r2SCAN run on Co₅Pt₂ (001) surface (C2/m) finished: γ_surf = 2.03 J/m²
r2SCAN run on LiPdAg6 (Fm-3m), (100) surface finished: γ_surf = 1.02 J/m²
r2SCAN run on Au₂Be₂Cu₄Te₃ (001) surface (P4̄m2) finished: γ_surf = 0.43 J/m²
r²SCAN+rVV10 run on Cl₅Ga₃O (010) surface (P2₁/c) finished: γ_surf = 0.12 J/m²
r2SCAN run on AuTeTl (100) surface (Pbca) finished: γ_surf = 0.09 J/m²
r2SCAN run on Si₂Te₃ (001) surface (Cm) finished: γ_surf = 0.02 J/m²
r2SCAN run on B₄C₃W₅ (101̄1) surface (R3m) finished: γ_surf = 3.35 J/m²
r²SCAN+rVV10 run on Li₂Te₂Zn (012) surface (Fdd2) (remark: perhaps lowered by a distortion) finished: γ_surf = 0.44 J/m²
r2SCAN run on Sr2MgTeO6 (C2/m), (10-1) surface finished: γ_surf = 1.38 J/m²
r²SCAN+rVV10 run on CdCu₂Ga₂Hg₃Mg₂Te₁₀ (110) surface (C2) finished: γ_surf = 0.50 J/m²
r²SCAN+rVV10 run on Al₂AsGeK (102) surface (P2₁/c) finished: γ_surf = 0.57 J/m²
r²SCAN+rVV10 run on CdCuGaHg₂Te₅ (051) surface (C222₁) finished: γ_surf = 0.37 J/m²
r2SCAN run on NaCu3Hf2O6 (C2/m), (100) surface finished: γ_surf = 0.81 J/m²
r2SCAN run on elpasolite F₆FeK₂Na (210) surface finished: γ_surf = 0.59 J/m²
r2SCAN run on AgZn₃ (111) surface (Pm3̄m) finished: γ_surf = 0.64 J/m²
r2SCAN run on GaO₄Ru (111̄) surface (P2₁/c) finished: γ_surf = 1.01 J/m²
r2SCAN run on perovskite CaMnO₃ (012) surface (Pnma) finished: γ_surf = 1.58 J/m²
r2SCAN run on K₄O₃Zn (001) surface (Cc) (remark: perhaps lowered by a distortion) finished: γ_surf = 0.29 J/m²
r2SCAN run on IRb₂Sb₂Zn₂ (001) surface (I4/mmm) finished: γ_surf = 0.26 J/m²
r2SCAN run on Al₅HfSiZr (001) surface (Pmm2) finished: γ_surf = 1.93 J/m²
r2SCAN run on CuNb₂Ti (103) surface (P4/nmm) finished: γ_surf = 2.16 J/m²
r2SCAN run on Hg₅NaPd₃ (001) surface (P4/nmm) finished: γ_surf = 0.25 J/m²
r2SCAN run on CSi (0001) surface (P3̄m1) finished: γ_surf = 3.56 J/m²; vs observed: CSi (phase not stated): mean surface energy 2.8 J/m² (ceramic)
r2SCAN run on GeMgP₂ (110) surface (I4̄2d) finished: γ_surf = 0.82 J/m²